Simulation summary

Task: estimate the HSE06 result for interstitial oxygen near the interface of SiO2 with Si0.5Ge0.5(001) pseudomorphically strained to Si (0.8 Å into the Si0.5Ge0.5 from interface 2, bonded to 2 Si at charge 0, bonded to 2 Si at charge -2) (remark: one site in one model; one charge is only metastable; its rebonding leaves an atom further out short of a bond; not converged with the cell's size; its depth differs with its charge; this method missed its lab check).
Answer: (0/-2) charge transition level above the a-SiO2 VBM 6.37 eV and energy from the 0/-2 transition level up to the amorphous SiO2 CBM 1.10 eV

Q: What does HSE06 give for an O vacancy near the interface of SiO2 on 4H-SiC(1-100) (0.4 Å into the amorphous SiO2 from interface 1, at a site bonded to 2 Si) (remark: one site in one model; a metastable level; this method missed its lab check)?
A: The (+1/0) charge transition level above the a-SiO2 VBM is 2.28 eV and the energy from the +1/0 transition level up to the amorphous SiO2 CBM is 5.20 eV.